First-principles data

* AlN (P63mc) with O on 1.39% of the N sites (6.7×10²⁰ cm⁻³), periodic array of neutral dopants, at the undoped r2SCAN lattice, no spin-orbit coupling: r2SCAN (remark: the same calculation in HSE06 missed its lab check; the sampled k-points may miss some valleys) optical effective mass of the conduction electrons 0.571 mₑ, unscreened plasma energy ħω_p 1.27 eV